Simulation summary

compound & case & method & remark & zero point energy (ZPE) [eV] \\
\hline
gaseous Cr(CO)5(PH3) & name: pentacarbonyl(phosphine)chromium & ωB97X-D3(BJ) & - & 1.952 \\
gaseous SeCl(NEt2)⁺ & doublet, cation of: chloro(diethylamido)selenium & ωB97X-D3(BJ) & the ion is at best metastable & 3.857 \\
gaseous Ti(CH2tBu)Cl3⁺ & doublet, cation of: trichloro(neopentyl)titanium & ωB97X-D3(BJ) & the ion is at best metastable & 4.154 \\
gaseous PMe2(SiMe3) & name: dimethyl(trimethylsilyl)phosphine & ωB97X-D3(BJ) & - & 5.132 \\
gaseous TaCl4(NiPr2) & name: tetrachloro(diisopropylamido)tantalum & ωB97X-D3(BJ) & - & 5.503 \\
gaseous Ge(MeCp)2⁻ & doublet, rearranged, anion of: bis(methylcyclopentadienyl)germanium & ωB97X-D3(BJ) & - & 6.019 \\
gaseous Y(NH2)(OEt)2⁺ & doublet, cation of: amidodiethoxoyttrium & ωB97X-D3(BJ) & - & 4.460 \\